According to rev-vdW-DF2, h-boron nitride (+3% uniaxial strain along [0001]) has an E_strained − E_unstrained of 0.555 meV/atom and a uniaxial stress σ (positive in tension) of 0.899 GPa. According to optB88-vdW, trigonal LiAu2 (space group P-3m1, No. 164) has a lowest optical-branch frequency at the BZ center (negative for an imaginary mode) of 32.80 cm^-1. According to DFT (LDA), monoclinic Ti4Mo4C5 (space group Cm, No. 8) (remark: doubtful: it includes the strain energy of another functional's geometry) has a formation enthalpy of -0.53 eV/atom. According to DFT-PBEsol, orthorhombic ordered Ta0.5Nb0.5Si0.5Ge0.5 (space group Pmm2, No. 25) (at 1.5 GPa) has a cell length a of 3.196 Å, a b-axis length of 8.104 Å, a c-axis length of 4.932 Å, a mass density of 9.737 g/cm^3, an average nearest-neighbor distance of 2.658 Å and a minimum distance from Si to its nearest neighbors of 2.639 Å. According to DFT (LDA), trigonal WSbS3 (space group P3m1, No. 156) has a calculated band gap of 0.00 eV. According to PBE+D3(BJ), trigonal ReSSe (space group P-3m1, No. 164) has a mass density of 9.181 g/cm^3, an average nearest-neighbor distance of 2.434 Å, a cell length a of 3.156 Å, a c-axis length of 12.46 Å and a ⟨d_NN⟩ (Re site, 6-fold coordination) of 2.471 Å. According to DFT (LDA), A15 Nb3Sb (remark: doubtful) has a N(E) within ~0.2 eV of E_F of 0.462 states/eV per atom. According to PBE+U, Na5EuNbAs4 (space group Cc) has a cell length a of 9.570 Å, a b-axis length of 16.59 Å, a c-axis length of 7.544 Å and an angle β between the conventional lattice vectors a and c of 90.80 °. According to PET-MAD-S 1.6 (machine-learned potential), trigonal MgZn2PAs (space group P3m1, No. 156) (remark: without LO-TO splitting) has a highest phonon wavenumber at q = 0 (without LO–TO splitting) of 263 cm^-1. At the MACE-MPA-0 (machine-learned potential) level, TaNb4P5 (space group C2/m) shows a B_0 of 147 GPa. At the DFT-r2SCAN level, trigonal GeBi4Te7 (space group P-3m1, No. 164) shows a hole effective mass m_h* harmonically averaged over directions of 0.084 m0. At the revPBE level, tetragonal ordered Ge0.75Sn0.25 (space group P-4m2, No. 115) (+2.4% uniaxial strain along [110]) shows a N(E) within ~0.2 eV of E_F of 0.066 states/eV per atom.